Calculated properties

Task: estimate the HSE result for K2LiRhH6 (Fm-3m).
Answer: Voigt–Reuss–Hill shear modulus 17.26 GPa, VRH Young's modulus 44.04 GPa, stiffness matrix element C11 40.71 GPa, stiffness matrix element C12 28.82 GPa, stiffness matrix element C44 33.95 GPa and highest Gamma-point phonon wavenumber of the calculated cell 1818 cm-1

Task: estimate the HISS+SOC result for a (10-10) slab of YRhZn (roughly 12 angstroms thick, using the ordered phase's crystallographic axes, outermost rhodium atoms replaced by palladium).
Answer: computed E_gap 0.00 eV

Task: estimate the SevenNet-0 (machine-learned potential) result for La2YIrO7 (Ama2).
Answer: Debye temperature ΘD from the average sound velocity 377.3 K

Q: What does r²SCAN give for YLuZr2Co2Ni2Al2 (Pmm2)?
A: The computed E_gap is 0.00 eV.

Q: What does r2SCAN+SOC give for an Ag_Pd center in ZrPd2Au (I4/mmm) (sublattice concentration 1/16) (remark: doubtful: it includes the strain energy of another functional's geometry)?
A: The substitution energy E_sub is 1.13 eV.

Task: estimate the GGA-PBEsol result for a neutral P-on-As antisite (next to 4 Ga) in InGa3P2As2 (P3m1) (32-atom cell, from the pure elements).
Answer: defect formation energy -0.13 eV

Task: estimate the r2SCAN+D3(BJ) result for a sheet of InSnSe3 (P-31m) (2 layers).
Answer: electron affinity (EA) 4.95 eV

Task: estimate the r²SCAN result for a Ga_Si center in LaMn2BSi2 (P4/mmm) (sublattice concentration 1/8).
Answer: unit-cell parameter a 3.997 Å, unit-cell parameter c 5.552 Å, average distance from the dopant site to its 6 nearest neighbors 2.601 Å and change in average atomic volume 1.085 %